First-principles data

When Mo solute at the Σ3 (112)[1-10] STGB in fcc Cu (area per solute atom of 0.63 nm²) is calculated with RPBE (remark: the same calculation in r2SCAN missed its lab check), the segregation energy from a substitutional site in bulk Cu (negative if bound) (most stable site) is -0.15 eV.